Calculated properties

According to transition-state theory on rev-vdW-DF2//r2SCAN+rVV10, the reaction [C5H7O2]* + HfCp2Me2 → Me* + [C5H7O2]Hf(C5H5)2Me* (HfCp2Me2 = bis(cyclopentadienyl)dimethylhafnium) at a full inhibitor layer of acetylacetone (enol) (bound by Hacac → C5H7O2* + ½ H2; 2.5 per nm²) on bare Ru(0001) (1.57 nm² cell, gas at 10 Pa) (remark: not checked against measurements; other bonds change too; with estimated vibrations) has an Arrhenius activation energy of the reaction from the adsorbed state at 250 °C of 0.74 eV, a log10 of the first-order rate constant for reaction of the adsorbed species, in s⁻¹, at 250 °C of 3.4, a log10 of the rate constant of the reverse reaction in s⁻¹ at 250 °C of -2.7 and a decadic logarithm of the reaction probability per incident molecule at 250 °C of -7.7.

At the transition-state theory on optB88-vdW//r2SCAN+rVV10 level, bis(ethylcyclopentadienyl)ruthenium adsorbed on a full inhibitor layer of diethyl sulfide (bound by Et2S → C2H5S* + C2H5*; 2.2 per nm²) on TiN (100), bare (1.78 nm² periodic slab, gas held at 10 Pa) (remark: not checked against measurements; with estimated vibrations) shows a common logarithm of the fraction of sites occupied by the intact molecule at equilibrium at 250 °C, disregarding reactions of -4.8.

At the optB88-vdW//r2SCAN+rVV10 level, HfCl4 adsorbed on a full inhibitor layer of (dimethylamino)trimethylsilane (bound by SiMe3(NMe2) → SiC3H9* + C2H6N*; 0.7 per nm²) on dried amorphous SiO2, with strained, exposed Si and 1.4 free OH per nm² (1.45 nm² cell) (remark: not checked against measurements; one patch of a glass that a learned potential made; the slab has a lower form) shows an energy of molecular adsorption, with negative values meaning bound of -1.04 eV.

At the transition-state theory on optB88-vdW//r2SCAN+rVV10 level, the reaction C6H17N2Si* + H2O → SiMe2(NMe2)2 + OH* at a full inhibitor layer of bis(dimethylamino)dimethylsilane (bound by SiMe2(NMe2)2 → SiC6H17N2* + ½ H2; 1.2 per nm²) on clean (111) surface of platinum (1.67 nm² periodic slab, gas held at 10 Pa) (remark: r2SCAN+rVV10 missed its lab check on layers' densities and losses; the loss may only thin the layer) shows a log10(net TOF / s⁻¹) at 150 °C, without competing reactions of -13.2, a log10(net TOF / s⁻¹) at 250 °C, without competing reactions of -10.5, a log10(net TOF / s⁻¹) at 350 °C, without competing reactions of -8.5 and a log10(net TOF / s⁻¹) at 450 °C, without competing reactions of -7.1.